First-principles data

r2SCAN+rVV10 gives the band of the antisymmetric C-H stretch of CH3 bonded to N (the higher in wavenumber of 2 such; 6 modes per cell) at the reacting site after the step Hf-O-H* + Zr(NMe2)4 → Hf-O-Zr(NMe2)3* + HNMe2 (earlier: HfCl4 binds at O-H and loses Cl as HCl, then H2O replaces the grafted group's Cl with OH, releasing HCl (three times)) on (101)-oriented alpha-cristobalite SiO2 with 4.9 Q3 Si-OH surface sites per nm² (A_cell = 1.6 nm²) (remark: not checked against measurements; the product may have lower forms) a per-cell infrared absorption intensity for light polarized normal to the surface of 24 km/mol.